formula  symmetry  case  theory  remark  result  expt.
cubic Al2Mn  Fm-3m, #225  -  WC  -  near-Fermi-level density of states (DOS, window half-width ≈ 0.2 eV) 0.827 states/eV per atom; mean Fermi velocity ⟨v_F⟩ 4.245 10⁵ m/s; spin polarization P close to the Fermi level -38.01 %; largest atomic spin magnetic moment 2.682 μB  -
trigonal Hf4Al2CN  P-3m1, #164  -  r2SCAN meta-GGA  -  near-Fermi-level density of states (DOS, window half-width ≈ 0.2 eV) 0.341 states/eV per atom  -
tetragonal AgCuAl2  P4/mmm, #123  -  DFT (PBE)  -  near-Fermi-level density of states (DOS, window half-width ≈ 0.2 eV) 0.351 states/eV per atom; mean Fermi velocity ⟨v_F⟩ 9.173 10⁵ m/s  -
cubic BaWO3  Pm-3m, #221  -  r2SCAN meta-GGA  -  near-Fermi-level density of states (DOS, window half-width ≈ 0.2 eV) 0.337 states/eV per atom  -
orthorhombic CoMo2  Fmmm, #69  -  DFT (PBE)  -  near-Fermi-level density of states (DOS, window half-width ≈ 0.2 eV) 0.574 states/eV per atom; mean Fermi velocity ⟨v_F⟩ 4.933 10⁵ m/s  -
trigonal SnZr2Te6  P-3m1, #164  on the lattice of SnPt2Te6  DFT (PBE)  -  near-Fermi-level density of states (DOS, window half-width ≈ 0.2 eV) 0.386 states/eV per atom  -
hexagonal PtSb  P6_3/mmc, #194  on the lattice of NiSb  LDA (VWN)  -  near-Fermi-level density of states (DOS, window half-width ≈ 0.2 eV) 0.329 states/eV per atom; mean Fermi velocity ⟨v_F⟩ 8.629 10⁵ m/s  -
HfSTe  -  sheet, -0.5% biaxial strain in its plane  DFT-LDA  -  near-Fermi-level density of states (DOS, window half-width ≈ 0.2 eV) 0.286 states/eV per atom; E_strained − E_unstrained 0.539 meV atom⁻¹; mean in-plane 2D stress (positive = tensile) -0.285 N/m  -
1T-NiTe2  P-3m1  -0.75% biaxial strain in the (10-10) plane  DFT-LDA  -  near-Fermi-level density of states (DOS, window half-width ≈ 0.2 eV) 0.529 states/eV per atom; mean Fermi velocity ⟨v_F⟩ 6.218 10⁵ m/s; E_strained − E_unstrained 0.902 meV atom⁻¹; mean in-plane normal stress in the tension-positive convention -0.948 GPa  -
TaPtSi2  P4/mmm  -  AM05  -  near-Fermi-level density of states (DOS, window half-width ≈ 0.2 eV) 0.493 states/eV per atom; mean Fermi velocity ⟨v_F⟩ 5.484 10⁵ m/s  -
Ta2VN3  P-6  -0.75% biaxial strain in the (0001) plane  LAK  doubtful  near-Fermi-level density of states (DOS, window half-width ≈ 0.2 eV) 0.159 states/eV per atom  -
tetragonal AlVAs2Br2  I-4m2, #119  +3% biaxial strain in the (001) plane, other dimensions held  DFT (PBEsol)  doubtful  near-Fermi-level density of states (DOS, window half-width ≈ 0.2 eV) 1.105 states/eV per atom; E_strained − E_unstrained 18.46 meV atom⁻¹; mean in-plane normal stress in the tension-positive convention 3.951 GPa  -
L10 NiFe  P4/mmm  -  DFT (PBE)  -  near-Fermi-level density of states (DOS, window half-width ≈ 0.2 eV) 0.638 states/eV per atom; mean Fermi velocity ⟨v_F⟩ 4.691 10⁵ m/s; spin polarization P close to the Fermi level -45.08 %; largest atomic spin magnetic moment 2.639 μB  Fe0.5Ni0.5 (alloy, Fm-3m): ordered moment = 2.54 μB (single crystal, for Fe, 300 K, disordered, neutron scattering)
cubic ScGe  Fm-3m, #225  -  DFT (PBE)  -  near-Fermi-level density of states (DOS, window half-width ≈ 0.2 eV) 0.887 states/eV per atom; mean Fermi velocity ⟨v_F⟩ 5.146 10⁵ m/s  -
tetragonal CrCo3Tl2Se4  P-4m2, #115  -  DFT-LDA  doubtful  near-Fermi-level density of states (DOS, window half-width ≈ 0.2 eV) 0.527 states/eV per atom; spin polarization P close to the Fermi level 39.51 %; largest atomic spin magnetic moment 2.538 μB  -
rhombohedral TiBiSc2O6  R32, #155  on the lattice of TiYSc2O6  SCAN  doubtful  near-Fermi-level density of states (DOS, window half-width ≈ 0.2 eV) 0.189 states/eV per atom; spin polarization P close to the Fermi level 69.04 %  -